Simulation summary

compound; case; functional; remark; result
a free-standing (001) film of 6 cation layers cut from α-PbO2-type (Pbcn) TiO2; indexed on a 4.5 × 5.5 × 4.9 Å cell, 2×1 cell, with 5 H2O taken up on each face per 50 Å² cell; r2SCAN+rVV10; "not checked against measurements; some molecules are loosely bound and turn easily; sensitive to the arrangement of H; the k-mesh can miss a band edge"; "IP (average of both sides) 6.71 eV; electron affinity referenced to the mean vacuum level of the two surfaces 3.62 eV; calculated band gap (counting any surface states) 3.08 eV"
slab model of the monoclinic Hf0.5Zr0.5O2 (-111) surface (P21/c, free-standing, 6 cation layers); Hf and Zr in alternate planes, bare, doped with 1 Ce for Hf per 44 Å² cell, dopants in the second cation layer; one-shot HSE06 on r2SCAN+rVV10 orbitals and geometries; "not checked against measurements; the k-mesh can miss a band edge"; "ionization potential (IP) at the face nearest the dopants 7.53 eV; ionization energy I of the face farther from the dopants 7.59 eV; surface electron affinity on the side of the slab closer to the dopants 2.95 eV; electron affinity of the far surface 3.01 eV; calculated band gap (counting any surface states) 4.58 eV"
free-standing (111) slab of nonpolar orthorhombic (Pbcn) ZrO2 with 3 cation layers; indexed on a 5.0 × 5.6 × 5.2 Å cell, bare; r2SCAN+rVV10; "the same calculation in HSE06 missed its lab check; the Pbcn crystal isn't quite a minimum; it may have no barrier to the lower form; only metastable; the k-mesh can miss a band edge"; "bulk-referenced ionization potential on the side with the higher vacuum level 7.67 eV; bulk-referenced ionization potential on the side with the lower vacuum level 7.22 eV"
C2/m β-Ga2O3 as a free-standing (001) film of 6 cation layers; indexed on a 12.2 × 3.0 × 5.8 Å cell, 2×1 cell, with 1 × (O replaced by 2 Cl) on each face per 37 Å² cell; r2SCAN+rVV10; "not checked against measurements; the k-mesh can miss a band edge"; "IP (average of both sides) 8.34 eV; electron affinity referenced to the mean vacuum level of the two surfaces 5.33 eV; calculated band gap (counting any surface states) 2.99 eV"
free-standing (101) slab of tetragonal (P42/nmc) ZrO2 with 6 cation layers; indexed on a 3.6 × 3.6 × 5.2 Å cell, bare, doped with 1 Ce for Zr per 45 Å² cell, dopants in the second cation layer; r2SCAN+rVV10; "not checked against measurements; the k-mesh can miss a band edge"; "ionization potential (IP) at the face nearest the dopants 7.15 eV; ionization energy I of the face farther from the dopants 7.14 eV; surface electron affinity on the side of the slab closer to the dopants 5.03 eV; electron affinity of the far surface 5.02 eV; calculated band gap (counting any surface states) 2.12 eV"
free-standing (101)-oriented anatase TiO2 film (I41/amd, 6 cation layers thick); 2×1 cell, bare, doped with 2 Nd for Ti and 1 O vacancy per 39 Å² cell, dopants in the middle layers; r2SCAN+rVV10; "not checked against measurements; the k-mesh can miss a band edge; 4f levels left out"; "depth of the valence band maximum below the higher of the two surface vacuum levels 7.72 eV; ionization energy of the surface with the lower vacuum level 7.25 eV; depth of the conduction band minimum below the higher of the two surface vacuum levels 5.16 eV; depth of the conduction band minimum below the lower of the two surface vacuum levels 4.69 eV; calculated band gap (counting any surface states) 2.56 eV"
a free-standing (100) film of 6 cation layers cut from β (C2/m) Ga2O3; indexed on a 12.2 × 3.0 × 5.8 Å cell, 2×1 cell, bare, doped with 1 Sc for Ga per 35 Å² cell, dopants in the outermost cation layer; r2SCAN+rVV10; "not checked against measurements; the k-mesh can miss a band edge"; "ionization potential (IP) at the face nearest the dopants 7.02 eV; ionization energy I of the face farther from the dopants 7.33 eV; surface electron affinity on the side of the slab closer to the dopants 4.05 eV; electron affinity of the far surface 4.37 eV; calculated band gap (counting any surface states) 2.96 eV"
slab model of the monoclinic HfO2 (001) surface (P21/c, free-standing, 6 cation layers); 2×1 cell, bare, doped with 1 Zr for Hf per 53 Å² cell, dopants in the outermost cation layer; one-shot HSE06 on r2SCAN+rVV10 orbitals and geometries; "not checked against measurements; the k-mesh can miss a band edge"; "ionization potential (IP) at the face nearest the dopants 8.10 eV; ionization energy I of the face farther from the dopants 8.17 eV; surface electron affinity on the side of the slab closer to the dopants 2.78 eV; electron affinity of the far surface 2.85 eV; calculated band gap (counting any surface states) 5.32 eV"